{"formula": "bixbyite In2O3", "sg": "Ia-3", "case": "point defect Te_O, spin-1/2 center with charge +1 and roughly C1 symmetry", "xc": "DD-PBE0 on HSE06 geometries", "remark": "this charge is never the stable one", "total spin population on the In atoms [electrons]": 0.13, "total spin population on the O atoms [electrons]": 0.51, "total spin population on the Te atoms [electrons]": 0.35}
{"formula": "zinc-blende InP", "sg": "F-43m", "case": "In on P's site, charge +2, spin 1, about C3v symmetry", "xc": "HSE06", "remark": "the ground state is unsure", "total spin population on the In atoms [electrons]": 1.33, "total spin population on the P atoms [electrons]": 0.67}